First-principles data

Formula; Symmetry; Case; Theory; Remark; Result
gas-phase reaction CoCp(CO)(NCMe) → CoCp(CO) + MeCN; -; NCMe: acetonitrile; a collision-limit estimate on r2SCAN-D4//PBE0-D3(BJ); "not checked against measurements; a ground state's spin is unsure"; "log10(k∞,max/s⁻¹) at 200 °C 8.3; log10(k∞,max/s⁻¹) at 300 °C 10.0; log10(k∞,max/s⁻¹) at 400 °C 11.2"
indium arsenide (InAs); F4̄3m, #216; (110) antiphase boundary, sheared in-plane away from the ideal structure, repeat length 30 Å; TASK on r2SCAN geometries; not checked against measurements; "calculated BGN 0.389 eV; VBM shift relative to the perfect crystal 0.368 eV; conduction band minimum relative to that of the pristine bulk -0.021 eV"
bare Mo(110) surface; -; reaction MoF6 → MoF4* + F* + F* (in which further bonds part too), cell footprint 1.12 nm²; optB88-vdW//r2SCAN+rVV10; r2SCAN+rVV10 missed its lab check on barriers; "reaction barrier from the adsorbed state 0.05 eV; transition-state energy relative to the separated reactants -2.74 eV"
anatase TiO2 with 2 Ga for Ti and 2 interstitial Li in 8 formula units; -; lowest arrangement found, stress-free, space group P-1, the ideal anatase cell's axes a ≤ b; PBEsol on r2SCAN+rVV10 geometries; not checked against measurements; "mean Z*_aa(Ti) 6.33 e; average Born effective charge of Ti along the b axis 5.91 e; mean Ti Born charge Z* parallel to the c axis 5.29 e; mean Z*_aa(Ga) 3.80 e; average Born effective charge of Ga along the b axis 4.00 e; mean Ga Born charge Z* parallel to the c axis 3.76 e"
amorphous In-Zn oxide (In:Zn = 1:3); -; O atom (bonded to 3 In and 1 Zn at 2.04 to 2.26 Å), defect-free, quenched sample 4; r2SCAN with semicore states; "such values missed their lab check; a learned potential made the glass"; ¹⁷O quadrupole coupling constant (C_Q) 2.48 MHz
amorphous mixed oxide of indium, gallium and zinc in the atomic proportions 2:2:1; -; "In atom (with a share of the trapped electrons; neighbours O at 2.11, 2.14 and 2.15 Å; nearest metal Zn at 2.52 Å; 3.75 Å from the defect) at interstitial H (charge -1; as a hydroxyl; nearest metals Ga at 2.7 Å, Zn at 2.7 Å, In at 2.9 Å, In at 2.9 Å and In at 3.1 Å)"; r2SCAN ΔSCF; "not checked against measurements; a learned potential made the glass; metals trap two of the electrons, and in HSE06 such forms are almost never as stable as charge +1; without the cell's charged background, about 0.2 eV higher per unit of positive charge"; In 3d XPS binding energy shift vs. the mean over In atoms in the defect-free film -0.39 eV
the transition state of the gas-phase insertion SiHCl3 + SiF2 → SiHCl2SiClF2; -; singlet path; ωB97X-D3(BJ); -; "breaking Si–Cl bond length 2.19 Å; Mayer bond order for the Si-Cl bond being cleaved 0.83; Si···Si distance (forming bond) 2.53 Å; Mayer bond index of the incipient Si–Si bond 0.60; length of the forming Si–Cl bond 2.47 Å; MBO(Si···Cl) for the bond being formed 0.48"
Si-H bond breaking by aqueous HF₂⁻ etchant on silicon (SiH(SiH₃)₂-H cluster model); -; with 4 extra explicit water molecules and 1 M etchant, via an associative route; ωB97M-V/C-PCM//B3LYP-D4; this method missed its lab check; "Gibbs energy of activation at 25 °C taken as the largest increase from the reactants or any preceding minimum 79.9 kJ/mol; log10 of the pseudo-first-order Eyring rate constant per bond in s⁻¹ at 25 °C and 1 mol/L etchant -1.2"
the gas-phase reaction Ru(CO)4(PF3) → Ru(CO)4 + PF3; -; -; a collision-limit estimate on CCSD(T)//PBE0-D3(BJ); not checked against measurements; "log10(k∞,max/s⁻¹) at 200 °C 3.0; log10(k∞,max/s⁻¹) at 300 °C 5.7; log10(k∞,max/s⁻¹) at 400 °C 7.6"
adsorbed SiH₂ on the Ru/Si-terminated (110) surface of CsCl-type RuSi; -; -; r2SCAN+rVV10//rev-vdW-DF2; the same calculation in rev-vdW-DF2 missed its lab check; formation energy relative to SiH₄(g) and H₂(g) -0.82 eV
OH/H-terminated AlN(101̄0) (one OH on each top-layer Al, one H on each top-layer N); -; "Cl atom (no bond to the surface; accepting an H bond from N, accepting 2 H bonds from O) of reacted HCl (split into Cl (with no bond to the surface) and H (on O)), adsorbate coverage of 1.08 per nm²"; r2SCAN+rVV10; "the surface is metastable, as it has a lower form; other products may be lower"; "H···acceptor distance of the hydrogen bond accepted from N 2.29 Å; shortest H···acceptor distance among hydrogen bonds accepted from O 1.79 Å; height z (z = 0 at the top heavy atom of the adsorbate-free surface) 1.2 Å"
gas-phase reaction PMe2(OEt) → PMe2 + OEt; -; -; a collision-limit estimate on CCSD(T)//PBE0-D3(BJ); not checked against measurements; "log10(k∞,max/s⁻¹) at 200 °C -19.5; log10(k∞,max/s⁻¹) at 300 °C -12.6; log10(k∞,max/s⁻¹) at 400 °C -7.8"
amorphous mixed oxide of indium, gallium and zinc in the atomic proportions 3:1:1; -; O atom (bonded to 3 In and 1 Ga at 1.93 to 2.35 Å) (the higher in coupling of 2 such), no defects, quench #2; DFT (r2SCAN); "such values missed their lab check; a learned potential made the glass; the sign means little, as η is near 1"; "¹⁷O quadrupole coupling constant (C_Q) 1.10 MHz; EFG asymmetry parameter η 0.94"
gas-phase reaction [ZnH(OMe)]2 → 2 ZnH(OMe); -; -; a collision-limit estimate on PBE0-D3(BJ); not checked against measurements; "log10(k∞,max/s⁻¹) at 200 °C -0.4; log10(k∞,max/s⁻¹) at 300 °C 2.7; log10(k∞,max/s⁻¹) at 400 °C 4.9"
H-terminated Si(111) (one H per surface Si atom); -; etch step (*Si)GeHCl2 + H2O(g) → *SiH + GeHCl2(OH)(g) (H2O breaking the last Ge-Si back bond), computational cell spanning 1.15 nm² in the surface plane; HSE06-D3(BJ)//r2SCAN+rVV10; not checked against measurements; "reactant adsorption energy (negative if bound) -0.24 eV; ΔE_rxn with reactants and products at infinite separation 0.57 eV; reaction energy from separated reactants to adsorbed products 0.23 eV; desorption energy E_des of the volatile product 0.34 eV"
Si–N bond cleavage in Si(NH₂)(OH)₂-NH₂ (silicon nitride cluster model) via acid hydrolysis with aqueous H₃O⁺; -; with 3 extra explicit water molecules and 1 M etchant, via an associative route; ωB97M-V/C-PCM//B3LYP-D4; this method missed its lab check; "G(reactant complex) − G(separated reactants) at 25 °C -26.8 kJ/mol; ΔG_TS1 relative to the sum of the isolated reactants (Si–O bond making, T = 25 °C) -6.7 kJ/mol; G(first intermediate, adduct) − G(separated reactants) at 25 °C -23.0 kJ/mol; ΔG of the second intermediate vs. separated reactants (adduct, 25 °C) -2.5 kJ/mol; G(INT3, adduct) − G(separated reactants) at 25 °C -79.6 kJ/mol; ΔG(isolated reactants → Si–N cleavage TS4) at 25 °C -52.0 kJ/mol"
clean amorphous InGaZnO₄; -; "surface Ga atom (bonded to 3 O, and to N of the adsorbate; 1.8 Å below the adsorbate-free surface's top heavy atom) beside reacted Ta(NMe2)5 (split into C8H24N4Ta (on Ga and O) and C2H6N (on Ga)), adsorbate coverage of 0.86 per nm²"; r2SCAN+rVV10; "one small patch, and a learned potential made the glass; other products may be lower"; "shortest Ga–O bond length 1.82 Å; max. Ga-O bond distance 1.92 Å; d(Ga–N_ads) 1.93 Å"
dissociation of Mo(NH)(PF₃)₃* into Mo(PF₃)₃* and NH* on Mo/N-terminated β-Mo₂N(001); -; -; optB88-vdW//rev-vdW-DF2; this method puts whole depositions too far uphill; surface reaction energy ΔE, each adsorbate in its own cell 0.03 eV
Pb interstitial in a-Al₂O₃; -; q = +2, mean over supercells; DFT (r2SCAN); "not checked against measurements; a learned potential made the glass; a lower path may be missing"; migration barrier over 10 Å from the lowest-energy site 4.58 eV
the reaction C2H2* → CHC* + H* on Si-terminated TaSi2(10-12); -; -; r2SCAN+rVV10//rev-vdW-DF2; not checked against measurements; surface reaction energy ΔE, each adsorbate in its own cell -0.14 eV
Al on Ta's site in amorphous Ir45Ta55; -; mean over sites; DFT (r2SCAN); "this method missed its lab check; a learned potential made the glass; only 2 sites gave a value; sites were chosen for an easy hop of the host's atom"; activation energy of the vacancy hop relative to that of Ta itself (difference in barriers minus vacancy binding) 0.01 eV
amorphous Ga2O3; -; "O atom (bonded to 3 Ga; 3.38 Å from the defect) at interstitial H (charge +1; as a hydroxyl; nearest metals Ga at 2.5 Å, Ga at 2.6 Å, Ga at 2.9 Å, Ga at 3.0 Å and Ga at 3.3 Å)"; DFT (r2SCAN); "such values missed their lab check; a learned potential made the glass"; "¹⁷O quadrupole coupling constant (C_Q) 6.12 MHz; EFG asymmetry parameter η 0.67"
C₂H₄ adsorbed on the Si-terminated TiSi(210) surface (b < c < a); -; -; r2SCAN+rVV10//rev-vdW-DF2; the same calculation in rev-vdW-DF2 missed its lab check on binding energies; "harmonic Gibbs free energy of adsorption at 10 Pa and 200 °C 0.34 eV; harmonic Gibbs free energy of adsorption at 10 Pa and 300 °C 0.59 eV; harmonic Gibbs free energy of adsorption at 10 Pa and 400 °C 0.84 eV"
4H-polytype SiC(0001) covered by H; -; "reaction CH4(g) + H* → CH3* + H2(g) (exchange with a surface group; the two bonds swap partners) at a surface Si atom, cell cross-section 0.98 nm² parallel to the surface"; transition-state theory on HSE06-D3(BJ)//r2SCAN+rVV10; not checked against measurements; "lg(r/s⁻¹) per free surface site, gas → TS, 1 Torr, 1100 °C -8.1; lg(r/s⁻¹) per free surface site, gas → TS, 1 Torr, 1350 °C -6.3; lg(r/s⁻¹) per free surface site, gas → TS, 1 Torr, 1600 °C -4.9"
OH-terminated amorphous Ta₂O₅ (4.7 OH nm⁻²); -; "reaction Ru(tmm)(CO)3 → Ru(tmm)(CO)2* + CO (Ru(tmm)(CO)3 = tricarbonyl(trimethylenemethane)ruthenium) at a full inhibitor layer of bis(dimethylamino)dimethylsilane (bound by SiMe2(NMe2)2 + H* → SiC4H12N* + C2H7N; 3.1 per nm²), less one molecule per cell,, surface cell area 1.27 nm², p = 10 Pa"; transition-state theory on HSE06-D3(BJ)//r2SCAN+rVV10; "not checked against measurements; one patch of a glass that a learned potential made; other bonds change too; the slab has a lower form; with estimated vibrations"; "base-10 logarithm of the per-site net rate in s⁻¹ at 150 °C, assuming no competing reactions -17.4; base-10 logarithm of the per-site net rate in s⁻¹ at 250 °C, assuming no competing reactions -14.2; base-10 logarithm of the per-site net rate in s⁻¹ at 350 °C, assuming no competing reactions -12.1"
amorphous mixed oxide of indium, gallium and zinc in the atomic proportions 1:2:1; -; "Zn atom (bonded to 4 O; 2.58 Å from the defect) at interstitial H (charge -1; as a hydroxyl; nearest metals Zn at 2.4 Å, Ga at 2.5 Å, Zn at 2.6 Å, Ga at 2.7 Å and Zn at 2.7 Å)"; HSE06 on r2SCAN geometries; "such values missed their lab check; a learned potential made the glass; it may ionize in a larger cell; metals trap two of the electrons, and in HSE06 such forms are almost never as stable as charge +1; the sign means little, as η is near 1"; nuclear quadrupole coupling constant C_Q of ⁶⁷Zn -23.1 MHz
perovskite-type BaTiO₃; -; monodomain P4mm phase under -3% (001) epitaxial strain, pseudocubic axes chosen so that a ≤ b, 0 K, lattice vectors fixed; DFT-PBEsol; "the same calculation in r2SCAN+rVV10 missed its lab check; the cell is polar, so this may be a frozen ferroelectric's response"; "Tr(ε_static)/3 67.0; static dielectric constant ε_s normal to the film plane 20.7; ε_a(0) 90.2; static relative permittivity along the b axis 90.2; total (ionic + electronic) dielectric constant in the c direction 20.7"
t-phase HfO₂ (P42/nmc) with 9.38% Ba (cation-site basis) and 4.69% compensating O vacancies (O-site basis); -; fully relaxed, single Hf₂₉Ba₃O₆₁ SQS; r2SCAN+rVV10; the tetragonal cell is distorted, and is tetragonal only on average; cell volume normalised by the number of cation sites 34.24 Å^3
amorphous oxide of In and Zn in the atomic ratio 1:1; -; "In atom (neighbours O at 1.99, 2.02, 2.09 and 2.16 Å; nearest metal In at 3.04 Å; 2.07 Å from the defect) at an O vacancy (charge +2; the missing O was bonded to 4 In; nearest metals In at 2.1 Å, In at 2.3 Å, In at 2.3 Å, In at 2.6 Å and Zn at 3.0 Å)"; LAK on r2SCAN geometries; "such values missed their lab check, which had only other elements; a learned potential made the glass"; "¹¹⁵In quadrupolar coupling constant C_Q -393 MHz; EFG asymmetry parameter η 0.38"
monoclinic ZrO₂ (P21/c) alloyed with Sr and Ta at 3.12% and 6.25% of the metal sites, respectively; -; fully relaxed, single Zr₂₉Ta₂SrO₆₄ SQS; r2SCAN+rVV10; -; "ECN of Ta 6.7; average bond length of Ta 2.048 Å; ECN of Zr 6.7; average bond length of Zr 2.142 Å; ECN of Sr 6.8; average bond length of Sr 2.377 Å"
amorphous oxide of Ga and Zn in the atomic ratio 1:2; -; "Zn atom (bonded to 4 O; 3.15 Å from the defect) at interstitial H (charge +1; as a hydroxyl; nearest metals Zn at 2.5 Å, Zn at 2.5 Å, Zn at 2.7 Å, Zn at 2.9 Å and Zn at 3.2 Å)"; LAK on r2SCAN geometries; "such values missed their lab check; a learned potential made the glass; includes a lasting rearrangement of the glass"; nuclear quadrupole coupling constant C_Q of ⁶⁷Zn -13.1 MHz
Si on C's site near the interface of SiO2 on 4H-SiC(11-20); -; 3.7 Å into the 4H-SiC from interface 2, at a site bonded to 4 Si; HISS; "one site in one model; a metastable level in HSE06; includes a wider rearrangement of the stack; not converged with the cell's size; the same calculation in HSE06 missed its lab check"; E_t − E_v (+1/0), 4H-SiC 1.17 eV